DFT results

| Crystal | Symmetry | Theory | Result |
|---|---|---|---|
| Ca3Zn4Ga2 | C2/m, monoclinic | r2SCAN | volume 21.2 Å³ per atom |
| SrAgRhF6 | P312 | r2SCAN | bulk over shear modulus 3.89; longitudinal sound speed 4.10 km/s; transverse sound speed 1.79 km/s; mean sound speed 2.03 km/s; Debye temperature 240 K; minimum lattice thermal conductivity 0.68 W/(m K) |
| MgTeF6 | R-3, rhombohedral | r2SCAN | formation energy -2.73 eV per atom |
| ScNi2Sn | P63/mmc, hexagonal | r2SCAN | states at the Fermi level per eV per atom of its element (Sc 3d) 0.61; states at the Fermi level per eV per atom of its element (Ni 3d) 0.41; states at the Fermi level per eV per atom of its element (Sn 5s) 0.020; states at the Fermi level per eV per atom of its element (Sn 5p) 0.46 |